Simulation summary

| Compound | Case | Method | Remark | Segregation energy at the most stable site, relative to a substitutional site in bulk CuAl2 (negative = favorable segregation) [eV] |
|---|---|---|---|---|
| Ru-for-Cu substitution at the Σ5 (310)[001] STGB of θ-CuAl2 | one segregated atom for every 0.91 nm² of boundary | RPBE | not checked against measurements | -0.05 |